DFT results

With r²SCAN, we obtain for orthorhombic Co1 Fe1 Si1 [Pnma] a density of states within about 0.4 eV of the Fermi level of 0.706 states/eV per atom, a spin polarisation near the Fermi level of -50.09 % and a largest spin moment on one atom of 2.302 μB. With HSE06, we obtain for a neutral Zn vacancy in Fe2ZnAl [P4/mmm] (32-atom cell) a density of states within about 0.4 eV of the Fermi level of 0.348 states/eV per atom, a spin polarisation near the Fermi level of -34.58 % and a largest spin moment on one atom of 3.090 μB. Calculations on a neutral Sr vacancy (8-fold site) in triclinic In2 P1 Sr8 [P$\bar{1}$] (33-atom host supercell) with r2SCAN+SOC yield a density of states within about 0.4 eV of the Fermi level of 0.799 states/eV per atom. Calculations on a Mg dopant on an Ag site (next to 12 Ag) in hexagonal Ag3 Pt1 [P$\bar{6}$m2] (8.33% Mg-doped) with r²SCAN yield a density of states within about 0.4 eV of the Fermi level of 0.379 states/eV per atom. Calculations on Ag substituting for Rh (site 2 of 3) in W4Rh5Zn [P4/mmm] (10% Ag) with SCAN yield a density of states within about 0.4 eV of the Fermi level of 0.507 states/eV per atom. Calculations on a Ni dopant on an Al site in theta-Al$_{2}$Cu (3.12% Ni-doped) with HSE06 yield a density of states within about 0.4 eV of the Fermi level of 0.290 states/eV per atom. With PBEsol, we obtain for an Ag dopant on a Zn site (next to 4 Nb and 8 Zn) in tetragonal Nb1 Zn6 Zr1 [P4/mmm] (1/24 substitution) a density of states within about 0.4 eV of the Fermi level of 0.567 states/eV per atom. With r²SCAN, we obtain for Zr substituting for Ca in CaRhGe3 [I4mm] (1 in 5) a density of states within about 0.4 eV of the Fermi level of 0.305 states/eV per atom. Calculations on hexagonal B6 Sc1 V2 [P6/mmm] with MVS yield a density of states within about 0.4 eV of the Fermi level of 0.323 states/eV per atom. With HSE06, we obtain for an As dopant on a Te site (site 1 of 2) in rhombohedral In1 Sc1 Te2 [R3m] (1/14 substitution) a density of states within about 0.4 eV of the Fermi level of 0.102 states/eV per atom. With SCAN+rVV10, we obtain for a neutral Pd-on-Zr antisite in ZrPtPd2 [P4/mmm] (32-atom cell) (remark: doubtful: the average over energy may be far from the value at the Fermi level itself, and can even change the other way) a density of states within about 0.4 eV of the Fermi level of 0.436 states/eV per atom. Calculations on a Cu dopant on a Pt site in tetragonal Ni3 Pt2 [I4/mmm] (1/10 substitution) with HSE06 (remark: doubtful: the cells may be in different spin or electronic states, so their differences needn't come from the stated change) yield a density of states within about 0.4 eV of the Fermi level of 0.346 states/eV per atom, a spin polarisation near the Fermi level of -23.43 %, a net spin moment of the cell of 16.45 μB and a largest spin moment on one atom of 1.231 μB.